DFT results

Compound & Symmetry & Case & Theory & Remark & Calculated band gap [eV] & lab value \\
\hline
MgZnS$_2$ & P3m1 & +2% uniaxial deformation along [1-100] & HSE06 & - & 3.6 & - \\
pyrophyllite dehydroxylate (Al$_2$Si$_4$O$_{11}$) & - & - & HSE06+D3(BJ) & - & 6.2 & - \\
P$_2$Se & P2$_1$/m & +0.75% isotropic strain within the (001) plane & HSE06+D3(BJ) & - & 0.5 & - \\
CsRbTe & F-43m & - & HSE06 & - & 2.6 & - \\
Ca$_2$Zn$_2$GeSn & P-6m2 & - & optB88-vdW & - & 0.0 & - \\
Ag2O & Fm-3m & - & LDA & - & 0.0 & Ag2O (Pn-3m): band gap = 1.2 eV (approximate value) \\
Ag2ZnGa & Cmmm & - & HSE06 & doubtful: it relaxed to a cell whose proportions differ from the given one's by over 8% & 0.0 & - \\
Sr2Ir & Fm-3m & - & MS2 & - & 0.0 & - \\
AlVO$_4$ & F-43m & - & LDA+U & - & 3.5 & - \\
Ta5NbCN2 & P3m1 & - & HSE06 & - & 0.0 & - \\
NbIrGa & P-62m & - & PBEsol & - & 0.0 & - \\
HfW & Fd-3m & - & r2SCAN & - & 0.0 & - \\
Ca$_3$Sc$_4$O$_9$ & R3 & at the lattice parameters of Sr$_3$Sc$_4$O$_9$ & HSE06 & - & 5.5 & - \\
Cd$_4$Mg$_3$Se$_2$Te$_5$ & R3m & - & HSE06 & - & 1.5 & - \\
CaTiF$_5$ & C2/c & - & GW (G₀W₀@r2SCAN) & - & 4.8 & - \\
ScHfMo$_4$ & F-43m & - & r2SCAN & - & 0.0 & - \\
Rb$_2$Li$_2$SnO$_4$ & C2/m & - & TM & - & 2.8 & - \\
K2AgSb & Cmcm & -1.5% uniaxial strain along [100] & HSE06 & - & 1.7 & - \\
Mg$_2$Zn$_2$STe$_3$ & Pmm2 & - & PBEsol+U & - & 1.2 & - \\
CsNaMg2AsP & Imm2 & - & PBEsol & - & 0.9 & - \\
AgAu$_2$PSe$_4$ & I222 & at a pressure of 1.5 GPa & GW (G₀W₀@r2SCAN) & - & 1.7 & - \\
NaAuF$_2$ & P2$_1$/m & - & HISS & doubtful: it relaxed to a cell whose proportions differ from the given one's by over 8% & 0.9 & - \\
MgZn$_3$S$_2$Te$_2$ & Pm & - & HSE06 & - & 1.7 & - \\
Sc2In3AlN6 & Cmmm & - & r2SCAN & - & 1.2 & - \\